DFT results

Within DFT-HSE06, V3Mo3Si2 (R32) (1 + 1 superlattice) is found to have a calculated VBM–CBM gap of 0.0 eV.

WRh2Co (Ama2) was studied in r2SCAN+rVV10, where its calculated VBM–CBM gap equals 0.0 eV.